We ran GGA-PBE on tetragonal Mg3ZnS2Se2 (I4/mmm, No. 139) (uniaxial strain ∥ [100]: +2.25%, transverse dimensions constant) (remark: doubtful: the gap is so narrow that the bands may be inverted) and found that its direction-averaged hole mass mh (harmonic mean) is 0.430 m₀.
We ran r²SCAN on monoclinic Cd2Zn2Se3Te (Cm, No. 8) and found that its a-axis lattice constant is 15.63 Å, its b is 4.225 Å, its unit cell dimension c is 7.378 Å, its theoretical density is 5.512 g cm⁻³, its avg. NN distance rNN is 2.550 Å and its lattice parameter β (conventional cell) is 117.1 degrees.